Formula; Symmetry; Theory; Field gradient Vzz (La) [×10²¹ V/m²]; Field gradient's asymmetry (La); Quadrupole coupling size (La) [MHz]; Highest NQR line (La) [MHz]; Field gradient Vzz (Zn) [×10²¹ V/m²]; Field gradient's asymmetry (Zn)
LaZnZr2N4; Cmcm; r²SCAN; 6.34; 0.03; 31.6; 6.77; -0.51; 0.83